With SCAN+rVV10, we obtain for MoPtGe (molybdenum platinum germanide) in Pnma a computed band gap of 0.00 eV. Calculations on Ca<sub>2</sub>Al<sub>2</sub>SiGeO<sub>8</sub>F<sub>2</sub> in C2 with HSE06+BSE yield an E<sub>b</sub>^exc of the direct-exciton ground state of 0.900 eV and an index of refraction n at a wavelength of 589 nm accounting for electron-hole attraction of 1.750. Calculations on the Co-Ni-Ru compound Co<sub>3</sub>Ni<sub>3</sub>Ru<sub>2</sub> in Pmmm with PET-OMat-S (machine-learned potential) yield a lowest q = 0 optical phonon frequency ν<sub>opt</sub> (minus sign if imaginary) of 129.2 cm-1. Calculations on Sr<sub>2</sub>AsCl in R-3m with SevenNet-l3i5 (machine-learned potential) yield a bulk modulus of 31 GPa. With r2SCAN, we obtain for alpha-Zn<sub>2</sub>V<sub>2</sub>O<sub>7</sub> (at a pressure of 4.5 GPa) a computed band gap of 2.22 eV. Calculations on Au2Pb in Fd-3m with PBEsol (remark: without LO-TO splitting) yield a highest phonon wavenumber at q = 0 (without LO–TO splitting) of 185 cm-1. Calculations on Ti2SiPTe2 in P-4m2 with rVV10 yield a lowest q = 0 optical phonon frequency ν<sub>opt</sub> (minus sign if imaginary) of 66.78 cm-1. Calculations on CaMnF<sub>6</sub> (calcium manganese fluoride) in P312 with SCAN yield a cell volume per atom of 13.5 Å^3/atom.